Calculated properties

[ωB97M-V/SMD//B3LYP-D4 with no outer waters] aqueous species Au(C₃H₃N₂)₂⁻, linear, singlet, ligand bound by 2 ring N; ligand, in any protonation state: imidazole: intrinsic atomic orbital charge on Au = 0.43 e, mean intrinsic atomic orbital charge per imidazole ligand = -0.72 e